Calculated properties

| Formula | Symmetry | Case | Method | Remark | Density of broken bonds [per nm²] | Longitudinal elastic stiffness along the plane's normal [GPa] |
|---|---|---|---|---|---|---|
| Re | P63/mmc | decohesion between adjacent (0001) planes, cut between atomic planes 2.23 Å apart | r²SCAN | in r2SCAN the structure is unstable, or nearly so, even before it's strained | 45.6 | 707 |
| Pd2Si | P-62m | cleavage on the (10-10) plane, Fe2P-type structure, cut between atomic planes 1.49 Å apart, with Pd and Si outermost on one side and Pd on the other | r²SCAN | - | 44.1 | 255 |
| RuO2 | P42/mnm | decohesion between adjacent (110) planes, rutile-type structure, cut between atomic planes 0.70 Å apart, with O outermost on both sides | r²SCAN | - | 10.2 | 540 |